HSE predicts that kyawthuite (BiSbO4) (space group C2/c) has a computed band gap E$_g$ of 4.26 eV. HSE06+D3 gives SnCd$_2$S$_4$ (space group I$\bar{4}$2m) a computed band gap E$_g$ of 2.70 eV. r²SCAN predicts that Ag$_2$Zr$_2$HfN$_2$ (space group R$\bar{3}$m) has a computed band gap E$_g$ of 0.00 eV. r²SCAN predicts that HfSrN$_2$ (space group P4/nmm) has a computed band gap E$_g$ of 1.96 eV. an optimally tuned hybrid gives Si41C39 (space group Cm) a computed band gap E$_g$ of 3.09 eV. In experiments on WTe2 (1T'), the band gap is 0.06 eV (monolayer, film, epitaxial, approximate, spin-orbit gap, STS and ARPES). HSE gives WTe2 (space group C2/m) a computed band gap E$_g$ of 0.00 eV. HSE gives RuCeRa$_2$O$_6$ (space group Fm$\bar{3}$m) a computed band gap E$_g$ of 1.85 eV. DD-r²SCANH with spin-orbit coupling predicts that Pb2Lu2O7 (space group Fd-3m) has a computed band gap E$_g$ of 2.72 eV.